Simulation summary

[DD-RSH-CAM with spin-orbit coupling] orthorhombic B2CaSe4 (Cccm): calculated band gap = 2.59 eV